With PBE+D3(BJ), we obtain for trigonal ordered Ge0.5Sn0.5Se1.5Te0.5 in P3m1 a calculated band gap of 0.00 eV.